[r²SCAN+rVV10] Au3Ba2InSb4 (P-4m2): barium electric field gradient (Vzz) = -1.26 ×10²¹ V/m², asymmetry parameter of the electric field gradient at Ba = 0.04, Ba quadrupolar coupling constant CQ (absolute value) = 7.18 MHz, highest NQR transition frequency for Ba = 3.59 MHz, indium electric field gradient (Vzz) = -9.27 ×10²¹ V/m², asymmetry parameter of the electric field gradient at In = 0.00
[DFT-r2SCAN] SnY2Zn2 (Cmmm): rigidity modulus = 39.6 GPa, elastic modulus = 100 GPa, Poisson's ratio (μ) = 0.26, crystallographic density Dx = 6.35 g/cm3, bulk modulus B = 69.2 GPa, universal anisotropy index A^U = 0.51
[r²SCAN shifted to the HSE06 gap + SOC] Ba3Po2Se (P-3m1): ordinary-ray index of refraction at a wavelength of 589 nm = 2.88, index of refraction along c at a wavelength of 589 nm = 2.87
[DFT-r2SCAN] stillwellite-type lead borophosphate: valence-band separation Ev1 − Ev2 = 0.15 eV